Simulation summary

At the r2SCAN meta-GGA level, interstitial vanadium diffusion in NiSi2 in Fm-3m, cubic (remark: not checked against measurements; a lower path may be missing) shows a migration barrier in all three dimensions of 5.54 eV and a dissolution energy of V at the rate-limiting saddle point (reference: bulk vanadium) of 5.05 eV.
According to rev-vdW-DF2//r2SCAN+rVV10, the reaction Sc(NMe2)3* → Sc vacancy + Sc(NMe2)3(g) at a top Sc atom (originally bonded to 5 F) on ScF3(100) at its fivefold site (1.62 nm² cell) (remark: not checked against measurements; a state may be metastable; includes a rearrangement of the surface; the vacancy's form may be peculiar to r2SCAN+rVV10) has a ΔE_des of the etch product of 4.76 eV.
At the r2SCAN molecular dynamics level, the recoil ejection of Cl from the surface of rearranged form of bare β-Ga2O3(010), then modified (O replaced by 2 Cl: 0.7 per nm²) (outermost Cl atom with 2 Cl-Ga bonds to the surface, 5.854 eV recoil along the outward surface normal, 1.37 nm² cell, 0 K, single trajectory) shows an attractive force drawing Cl back to the surface after 9.45 fs of 2.10 eV/Å, an attractive force drawing Cl back to the surface after 20.18 fs of 2.10 eV/Å, an attractive force drawing Cl back to the surface after 32.43 fs of 1.69 eV/Å, an attractive force drawing Cl back to the surface after 44.01 fs of 1.35 eV/Å, an attractive force drawing Cl back to the surface after 59.67 fs of 0.97 eV/Å and an attractive force drawing Cl back to the surface after 77.21 fs of 0.68 eV/Å.
According to HSE06 hybrid DFT, a complex of a scandium substitutional on hafnium and a nitrogen substitutional on oxygen in ferroelectric orthorhombic HfO2 (charge-state-specific ground-state geometry) (remark: the supercell may bias an open shell's anisotropy; not checked against measurements) has a formation energy relative to the unstrained crystal at -1.5% hydrostatic volume strain, charge +1, Fermi energy at the valence band edge of 89 meV, a formation energy relative to the unstrained crystal at +1.5% hydrostatic volume strain, charge +1, Fermi energy at the valence band edge of -95 meV, a ΔE_form (-2% biaxial strain, (001) plane, q = +1, EF at VBM) of 51 meV, a ΔE_form (+2% biaxial strain, (001) plane, q = +1, EF at VBM) of -73 meV, a formation energy change ΔE_form at the VBM for defect charge +1 (uniaxial stress ∥ [100], -1% strain) of -26 meV and a formation energy change ΔE_form at the VBM for defect charge +1 (uniaxial stress ∥ [100], +1% strain) of 24 meV.
According to r2SCAN meta-GGA, an In atom (bonded to 6 O; to 5 O without the defect; 3.76 Å from the defect) at an O vacancy (charge +2; the missing O was bonded to 2 In and 2 Zn; nearest metals Zn at 2.2 Å, In at 2.3 Å, In at 2.5 Å, Zn at 2.5 Å and In at 3.4 Å) in amorphous phase of In-Ga-Zn-O with 10:1:1 cation stoichiometry (remark: such values missed their lab check, which had only other elements; a learned potential made the glass) has a ¹¹⁵In quadrupole coupling C_Q (eQV_zz/h) of -265 MHz and an EFG asymmetry parameter η of 0.68.
At the r2SCAN+rVV10 level, the etch step (*NH)2(*O)SiF + HF(g) + NH3(g) → (*NH)2SiF2 + *OH + NH3(g) (HF breaking the Si-O back bond, with NH3 as the proton's relay; NH in place of two of the site's O neighbours) on α-cristobalite SiO2(101) with 4.9 single silanols per nm² (1.63 nm² cell) (remark: the saddle covers only a later part of the step) shows a theoretical Eg of the thin slab at the TS, surface states included of 5.22 eV.
At the DFT-LDA level, Y,V-codoped polar orthorhombic ZrO2 (Pca2₁) with 6.25% Y and 6.25% V on the cation sites (cell and ions relaxed to zero stress, single Zr28Y2V2O64 SQS cell, single-domain state, 1 along the long axis, 3 along P measured from the fluorite phase) (remark: not checked against measurements; functionals disagree widely) shows a piezoelectric coefficient e33 of -1.87 C/m².
According to r2SCAN+rVV10, an m-Hf0.5Zr0.5O2 (001) slab in vacuum (P21/c, 6 cation layers) (Hf and Zr in alternate planes, 2×1 cell, bare, doped with 2 In for Hf and 1 O vacancy per 53 Å² cell, dopants in the middle layers) (remark: not checked against measurements; its sign can depend on which middle layer the dopants took) has a dopant-induced change in the vacuum energy difference across the slab (surface with higher E_vac before doping minus the opposite surface) of -0.32 eV.
According to r2SCAN meta-GGA, an O atom (bonded to 2 Ga at 1.80 to 1.81 Å) in amorphous phase of In-Ga-Zn-O with 2:3:1 cation stoichiometry (pristine, quenched model 5) (remark: such values missed their lab check; a learned potential made the glass) has an oxygen-17 quadrupolar coupling C_Q of -4.80 MHz and an EFG asymmetry parameter η of 0.65.
At the HISS level, H interstitial near the Ge(001) interface with Al2O3 (3.9 Å on the Ge side of interface 1, the top Ge(001) face under Al2O3, coordinated by 2 Ge at charge +1 and by 1 Ge at charge -1) (remark: one site in one model; the same calculation in HSE06 missed its lab check) shows a Hubbard U of the defect level, U_eff, with q = 0 as the middle charge state of -0.01 eV.
According to HSE06 on r2SCAN geometries, an In atom (neighbours O at 2.11, 2.13, 2.25, 2.26, 2.27 and 2.50 Å; nearest metal Ga at 3.10 Å; 4.33 Å from the defect) at an O vacancy holding one H (charge 0; as H on metal; the missing O was bonded to 4 Ga; nearest metals Ga at 1.7 Å, Ga at 2.0 Å, Ga at 2.1 Å, Ga at 2.1 Å and Ga at 3.3 Å) in amorphous In-Ga oxide (In:Ga = 1:2) (remark: a learned potential made the glass; this form is never the stable one in HSE06) has a s-projected atomic spin population (PAW sphere) of 0.006 electrons, a spin-up minus spin-down p occupancy of the atom's PAW sphere of 0.003 electrons and a d spin density integrated over the atom's PAW sphere of 0.001 electrons.
According to r2SCAN on HSE06 geometries, an yttrium substitutional on titanium in rutile O2Ti (charge 0, spin 1/2, about C1 symmetry, nucleus: O with 2 Ti at 1.89 to 1.90 Å and 1 Y at 2.18 Å, 2.67 Å from the atom with the most spin) (remark: in a test radical the isotropic part was over 25% off the all-electron value) has an a_iso(¹⁷O) of -5.75 MHz and a uniaxial hyperfine constant b of the oxygen-17 nucleus (A∥ = a + 2b) of -5.61 MHz.
At the harmonic transition-state theory on RPBE//rev-vdW-DF2 level, the reaction H2* → 2 H* on Al-terminated Al3Ti(110) precovered with 8.6 I per nm² (1.4 nm² cell) (remark: the layer has a lower arrangement that the search missed; the surface itself rearranges; counts from the reactant's rearranged layer; the top may be too high, as its layer is in a higher form than the reactant's; the search may have missed a lower arrangement of the layer; may include a further rebuilding of the surface; a lower path may have been missed; DFT didn't follow the whole path) shows a log10 of the reactive uptake coefficient at 300 °C, excluding site blocking by the layer of -16.6.
According to DD-PBE0 on HSE06 geometries, Al on C's site next to Mg on C's site in C in Fd-3m (charge +1, spin 1, about C3v symmetry) (remark: such values missed their lab check; not corrected for spin contamination) has an axial ZFS DSS from the spin-spin interaction alone of 2321 MHz and an unsigned ZFS E value (electron spin dipolar term only) of 0.00 MHz.
According to r2SCAN+rVV10, the etch step (*Si)(*SiF)SiF2 + F(g) → (*SiF)SiF3 + *Si• (F• breaking the Si-Si back bond; once the site has reacted with 1 F2) on F-terminated Si(110) (one F per surface Si atom) (A_cell = 1.25 nm²) has an interatomic distance between the newly bonded Si and F atoms in the product of 1.57 Å.
At the optB88-vdW//rev-vdW-DF2 level, the reaction TaNI3* → TaI3* + N* on N-terminated ε-TaN(10-11) (remark: this method puts whole depositions too far uphill) shows a ΔE_rxn (species adsorbed separately) of 0.63 eV.
At the HSE06 ΔSCF level, a Hf atom (bonded to 7 O at 2.00 to 2.44 Å; 3.0 Å from the defect's centre; 3.1 Å into the amorphous HfO2 from the interface) at an O vacancy (charge +2; 1.1 Å into the amorphous HfO2 from the interface) in a stack of amorphous HfO2 on amorphous InGa3Zn2O8 (remark: atoms' shifts narrowly missed their lab check; one small model of the interface; includes a wider rearrangement of the stack; the frozen core made Hf's shifts 21% too large in test molecules) shows a Hf 4f core-level shift with respect to the mean binding energy in the interior of a-HfO2 without the defect of 0.68 eV.
At the rev-vdW-DF2 level, a bilayer of GaSe-type GaInS2 (S-In-Ga-S from the bottom) on SnS2 in AbC BaaB stacking (stacking order: bottom → top, anions: uppercase, in-plane lattices: strained to match) (remark: not checked against measurements) shows an absolute VBM position (referenced to the vacuum above) of -6.269 eV and a conduction band minimum relative to the top vacuum level of -5.175 eV.
According to r2SCAN meta-GGA, Si on Ge's site next to Si on Ge's site in alpha-quartz GeO2 in P3121 (charge 0, C1 symmetry, local vibrational mode: the 3rd highest of 16) (remark: may lie within the host's longitudinal optical band) has a fraction of the mode's kinetic energy on an O atom 1.63 Å from the defect's Si (3rd largest fraction among 3 such atoms) of 0.04.
According to HSE06 hybrid DFT, N_O near the a-HfO2/a-In3GaZn2O8 interface (mixed Ga/Hf/Zn coordination (1/1/1), 0.5 Å inside a-In3GaZn2O8 from interface 1) (remark: one site in one model) has a net magnetic moment (spin only) in charge state +3 of 2 Bohr magnetons, a shortest bond length of the N atom, to O, charge state +3 of 1.236 Å, an atomic charge of N in the intrinsic atomic orbital basis, charge state +3 of -0.17 e and a Hirshfeld spin population of the most spin-polarized atom, N, charge state +3 of 1.15 Bohr magnetons.
At the LAK ΔSCF on r2SCAN geometries level, a Zn atom (neighbours O at 1.87, 1.94, 2.05 and 2.14 Å; nearest metal Zn at 2.78 Å; 2.74 Å from the defect) at an O vacancy (charge +2; the missing O was bonded to 2 In and 2 Zn; nearest metals In at 2.3 Å, In at 2.5 Å, Zn at 2.5 Å, Zn at 2.7 Å and Zn at 2.8 Å) in amorphous phase of In-Ga-Zn-O with 5:1:3 cation stoichiometry (remark: not checked against measurements; a learned potential made the glass; includes a lasting rearrangement of the glass; without the cell's charged background, about 0.2 eV higher per unit of positive charge) shows a Zn 2p core-level binding energy shift relative to the Zn average in the defect-free film of 0.46 eV.
According to RPBE on r2SCAN geometries, the recoil ejection of H from the surface of AlN(10-10), with one F on each top Al and one H on each top N (kick along the outward normal to the H atom, which has 1 H-N bond to the surface and lies 0.64 Å below the highest atom, 0.93 nm² cell at 0 K) (remark: not checked against measurements) has a rigid dissociation energy for loss of neutral H (no atoms relaxed) of 4.98 eV.
At the HISS level, gallium vacancy in the vicinity of the interface between a pseudomorphic Al0.5Ga0.5N layer and GaN(0001) (Ga-polar (0001) GaN/Al0.5Ga0.5N interface 1, 6.2 Å deep in GaN, 4 N neighbours, EF = E_VBM(GaN), referenced to α-Ga) (remark: one site in one model; a hybrid's energy for a metal is a doubtful reference; not checked against measurements) shows a formation energy, charge state 0 of 7.96 eV, a formation energy, charge state -1 of 9.76 eV, a formation energy, charge state -2 of 12.04 eV and a formation energy, charge state -3 of 14.74 eV.
At the transition-state theory on r2SCAN+rVV10 with PBEsol's prefactor level, a single Mn adatom on Rh(111) under 3% of biaxial compression (remark: not checked against measurements; the slab's magnetism may be an artefact; only a scale, as the barrier is under 3 kT) shows a k_hop per path along the easiest direction (T = 100 °C) of 1.1e+11 s⁻¹, a k_hop per path along the easiest direction (T = 250 °C) of 2.5e+11 s⁻¹ and a k_hop per path along the easiest direction (T = 400 °C) of 4e+11 s⁻¹.